Calculated properties

HSE06 ΔSCF on r2SCAN geometries run on amorphous InGaZnO4 of low density (4.75 g/cm³), O atom (neighbours Zn at 1.90 Å (which has 5 O), In at 2.01 Å (4 O), In at 2.03 Å (5 O)), defect-free, quenched sample 2 (remark: not checked against measurements; a learned potential made the glass) finished: O 1s binding energy relative to the average for oxygen in the defect-free film = -0.65 eV